DFT results

At the RPBE//r²SCAN+rVV10 level, the etch step (*O)2Si(OH)2 + H2O(g) + H2O(g) → (*O)Si(OH)3 + *OH + H2O(g) (H2O breaking the Si-O back bond, with a second H2O as the proton's relay) on OH-terminated α-quartz SiO2(0001) (geminal silanols, 9.7 OH/nm²) (lateral cell size: 1.44 nm²) (remark: not checked against measurements; a better way to the gas may need less) shows a desorption energy of the gas-phase product of 0.13 eV.